Calculated properties

When an inhibitor layer of iodoethane (bound by EtI → C2H5* + I*) on clean TiN(100) (1.78 nm² cell, 0.6 molecules per nm²) is calculated with r²SCAN+rVV10 (remark: its electronic state is in doubt), the mean length of the C-Ti bonds to the surface is 2.16 Å, the mean Bader charge of a molecule's largest adsorbed fragment is -0.52 e and the change in the cell's dipole moment from the uninhibited surface (positive if its positive end points outward) is -1.00 e Å.